At the HSE06 level, La on C's site in C [Fd-3m] (charge -1) (remark: from a small supercell, whose images affect the defect strongly) shows a separation between the lanthanum atom and each of its 4 nearest carbon atoms of 2.03 Å and a La–C bond-stretching stiffness for each of the 4 C atoms closest to La of 23.2 eV/Å².